Simulation summary

tetragonal W₈O₂₅ [P4̄], (201) surface by DFT-r2SCAN → surface energy 0.69 J/m2
MgNiSc2Te4 [Fd-3m] by r2SCAN+rVV10 → compression modulus 51 GPa
tetragonal AlMg₂NaTe₄ [I4̄2m] by r2SCAN+rVV10 → net magnetization 0.00 Bohr magnetons per atom
CsRbMg2P2 [P4/nmm] by DFT-r2SCAN → net magnetization 0.00 Bohr magnetons per atom
KAu3S2 [P-3m1] by DFT-r2SCAN → compression modulus 15 GPa
KNaTa2O6 [R3] by DFT-r2SCAN → crystal density 6.91 g cm⁻³, decomposition energy (negative if stable) 14 meV per atom, cohesive energy per atom 6.39 eV per atom
orthorhombic Ga₂Mn₅N [Cmmm] by DFT-r2SCAN → maximum atomic magnetic moment μ_max 3.57 μ_B, magnetization 0.40 T, magnitude of the spin polarization at the Fermi level 2 %, energy advantage of parallel spin alignment over the best alternative arrangement -117.1 meV per magnetic atom
α-hexacelsian (barium aluminum silicate) by a fit to the RPA's screening (on r2SCAN's bands) → inverse range of the dielectric screening 1.35 Å⁻¹
hexagonal ZrGa₂Se₄ [P6̄m2] by DFT-HSE06 → mean atomic volume 26.8 A^3/atom
monoclinic Hf₂AlLiN₄ [Pc] by DFT-HSE06 → calculated E_gap 3.73 eV
orthorhombic WYN₃ [Pna2₁] by HSEsol → calculated minimum direct band gap 2.16 eV, crystal density 8.94 g cm⁻³, decomposition energy (negative if stable) 11 meV per atom
orthorhombic Hf₂ScGe₃ [Pnma] by DFT-r2SCAN → ΔEf -0.75 eV per atom
orthorhombic Al₂ScLi₃C₃ [Imm2] by DFT-r2SCAN → crystal density 2.69 g cm⁻³, decomposition energy (negative if stable) 130 meV per atom, cohesive energy per atom 4.51 eV per atom
orthorhombic perovskite GaYO₃ by DFT-r2SCAN → Wulff-averaged surface energy 1.48 J/m2, Wulff area fraction of the main facet family 50 %, particle flatness (Wulff model) 1.02, elongation of the equilibrium crystal shape 1.05, degree of sphericity of the equilibrium crystal habit 0.94, formation energy of a 5 nm nanoparticle -2.871 eV per atom
Ca2Sb [I4/mmm] by r2SCAN+rVV10 → net magnetization 0.00 Bohr magnetons per atom
monoclinic PdRuSi₂ [P2₁] by DFT-r2SCAN → net magnetization 0.00 Bohr magnetons per atom